H-transfer step from adsorbed NH2NH to the Ir(111) surface, NH2NH* → NH2N* + H* by RPBE//rev-vdW-DF2 (remark: not checked against measurements) => reaction energy with each species adsorbed separately 0.08 eV
Co (0001), bare, reaction HfCl4 → HfCl4* (between the inhibitors) at a full inhibitor layer of (dimethylamino)trimethylsilane (bound by SiMe3(NMe2) → SiC5H14N* + ½ H2; 2.0 per nm²), slab cell with a surface area of 1.47 nm² by rev-vdW-DF2//r2SCAN+rVV10 (remark: not checked against measurements; the inhibitors move aside, over an unknown barrier) => ΔE, separated reactants → adsorbed products -1.76 eV
reaction cyclo[C(CHCH3)CHCHCHCHCH]* → cyclo[C(CHCH2)CHCHCHCHCH]* + H* on Ru(0001) precovered with 2.0 CN per nm², lateral cell area: 1.02 nm² by RPBE//rev-vdW-DF2 (remark: not checked against measurements) => reaction energy with each species adsorbed separately -0.09 eV
α-cristobalite SiO2(101) surface with a single-silanol density of 4.9 nm⁻², reaction O-Ru(EtCp)* + H2O + H2O → O-Ru(OH)* + EtCpH + H2O (co-reactant's ligand exchange; following O-H* + Ru(EtCp)(dmpd) → O-Ru(EtCp)* + Hdmpd; the grafted Ru is bonded to one O and one OH of the surface; dmpd = 2,4-dimethylpentadienyl), lateral cell area of 1.63 nm² by rev-vdW-DF2//r2SCAN+rVV10 (remark: not checked against measurements; other bonds change too) => energy change on going from the separated reactants to the separated products 2.85 eV
amorphous HfO2 with 6.7 OH/nm², reaction O-H* + Hf(NMe2)4 → O-Hf(NMe2)3* + HNMe2 (Hf(NMe2)4 = tetrakis(dimethylamido)hafnium) at a full inhibitor layer of ethanethiol (bound by EtSH + OH* → C2H5S* + H2O; 3.3 per nm²), less one molecule per cell,, slab cell with a surface area of 1.19 nm² by r2SCAN+rVV10 (remark: not checked against measurements; one patch of a glass that a learned potential made; the separated products may be too high) => ΔE_r for non-interacting reactants going to non-interacting products -1.42 eV
the reaction CF3C(O)2CC(CF3)O* → CF3C(O)CC(CF3)O* + O* on Rh(211) by RPBE//rev-vdW-DF2 (remark: not checked against measurements) => reaction energy with each species adsorbed separately -0.67 eV
the reaction Mo(CO)4* → Mo(CO)3* + CO* on Mo(110) by rev-vdW-DF2 (remark: this method puts whole depositions too far uphill) => reaction energy with each species adsorbed separately -0.28 eV
clean (100) surface of TiN, reaction RuO4 → RuO3* + O* at a full inhibitor layer of ethanethiol (bound by EtSH → C2H5S* + ½ H2; 5.0 per nm²), slab cell with a surface area of 1.78 nm² by rev-vdW-DF2//r2SCAN+rVV10 (remark: not checked against measurements; other bonds change too; the inhibitors move aside, over an unknown barrier) => ΔE, separated reactants → adsorbed products -4.06 eV
β-Si3N4(0001) slab with 6.0 NH2 and 6.0 NH surface sites per nm², reaction N-SiH2(NEt2)* + H → N-SiH(NEt2)* + H2 (hydrogen abstraction by a radical; following N-H* + SiH2(NEt2)2 → N-SiH2(NEt2)* + HNEt2; the grafted Si is bonded to one NH of the surface), lateral cell size 1.50 nm² by RPBE//r2SCAN+rVV10 (remark: not checked against measurements) => final-state energy with the by-product desorbed, referenced to the isolated reactants -0.79 eV, reaction energy from isolated reactants to adsorbed products (before desorption) -0.79 eV, energy cost of releasing the product molecule from the surface into the gas phase 0.00 eV
otherwise H-covered Ge (001)-2×1 surface with −3.0% in-plane lattice strain, reaction Cl* + H* → HCl(g) (recombinative desorption; both atoms leave one Ge atom) with both atoms from the first of two neighbouring top atoms that aren't dimerised (GeH-Cl and GeH-H), lateral cell area of 2.41 nm² by ωB97M-V//r2SCAN+rVV10 with a CCSD(T) cluster correction (remark: not checked against measurements) => energy change of reaction, final state = separated products 1.55 eV, ΔE(ads. products), pre-desorption reaction energy 1.35 eV, E_des (product) 0.19 eV
Cu (111), bare, reaction [C12H28NSi]* + Hf(NMe2)4 → NMe2* + [C12H28NSi]Hf(NMe2)3* (Hf(NMe2)4 = tetrakis(dimethylamido)hafnium) at a full inhibitor layer of (dimethylamino)dimethyl(octyl)silane (bound by SiMe2(nOct)(NMe2) → SiC12H28N* + ½ H2; 1.3 per nm²), slab cell with a surface area of 1.48 nm² by r2SCAN+rVV10 (remark: not checked against measurements) => ΔE, separated reactants → adsorbed products 0.38 eV
otherwise clean Si(001)-(2×1) with a Ge top layer, reaction Si2H5* → SiH2* + SiH3* (decomposition of an adsorbed fragment; the group's SiH3 moves to a surface Ge atom that is three or more bonds from its site, and its Si atom bonds to a surface Ge atom that is two bonds from its site) at the two atoms of one dimer (Ge-Si2H5 and Ge-H), lateral cell area of 2.36 nm² by rev-vdW-DF2//r2SCAN+rVV10 (remark: not checked against measurements; a state with two lone dangling bonds may have a lower, spin-polarized form) => reaction energy (negative = exothermic) 0.47 eV
Au(111) with 0.9×10¹⁴ Cl/cm² on its terrace, etch step *AuCl + *Cl → AuCl2(g) (the Au is an adatom, and takes Cl from the terrace), A = 1.16 nm² per surface cell by RPBE//r2SCAN+rVV10 (remark: not checked against measurements; the open-shell product is less sure) => reaction energy with the separated products as the final state 0.51 eV, reaction energy of the product desorption step 1.26 eV
reaction Ni(Me-amd)2* + H* → Ni(Me-amd)* + HMe-amd* on Al/Ni-terminated NiAl(110), HMe-amd: N,N'-dimethylacetamidine, Me-amd: N,N'-dimethylacetamidinate by r2SCAN+rVV10//rev-vdW-DF2 (remark: this method puts whole depositions too far uphill) => reaction energy with each species adsorbed separately 0.37 eV
amorphous Al2O3 with 7.2 OH/nm², reaction OH* + OctPO3H2 → C8H18O3P* + H2O (OctPO3H2 = octylphosphonic acid), slab cell with a surface area of 2.22 nm² by rev-vdW-DF2//r2SCAN+rVV10 (remark: not checked against measurements; one patch of a glass that a learned potential made; other bonds change too; the path is probably at a poor site; the slab has a lower form) => ΔE, separated reactants → adsorbed products -1.43 eV, ΔE_r for non-interacting reactants going to non-interacting products -0.94 eV, byproduct desorption energy, E_des 0.50 eV
Si(111), with one F on each top Si atom, etch step (*Si)3SiF + F2(g) → (*Si)2SiF2 + *SiF (F2 breaking the Si-Si back bond), 1.15 nm² cell by rev-vdW-DF2//r2SCAN+rVV10 (remark: not checked against measurements) => energy of reaction, separated reactants to product -6.41 eV
decomposition of adsorbed CH3Cl to adsorbed CH3 and adsorbed Cl on the silicon-terminated (10-11) face of hexagonal MoSi2 by RPBE//rev-vdW-DF2 (remark: not checked against measurements) => reaction energy with each species adsorbed separately -1.55 eV
OSG network (SiCOH) of composition Si22C22O33H66 with as many CH3 groups as silicon atoms, reaction Si-O + HBr → Si-Br + H-O of one molecule with one Si-O bond, cleavage of one 1.65 Å bond chosen for a low-lying product, between an attacked Si bonded to 3 O and 1 C and a leaving O bridging 2 Si at an angle of 128° by r2SCAN+rVV10 (remark: this method missed its lab check on reaction energies; the glass is a bond-switching model) => energy change on reaction, starting from the free gas and the gas-free glass (negative when favoured) -0.27 eV
W(CH3)* + H* → W* + CH4* on W(110) by optB88-vdW//rev-vdW-DF2 (remark: this method puts whole depositions too far uphill) => reaction energy with each species adsorbed separately 0.44 eV
hydroxylated m-ZrO2(-111) slab carrying 4.5 bridging OH per nm², reaction O-H* + HfCl4 → O-HfCl3* + HCl at a full inhibitor layer of butanethiol (bound by BuSH + OH* → C4H9S* + H2O; 3.0 per nm²), less one molecule per cell,, slab cell with a surface area of 1.33 nm² by ωB97M-V//r2SCAN+rVV10 (remark: not checked against measurements) => ΔE_r for non-interacting reactants going to non-interacting products -1.48 eV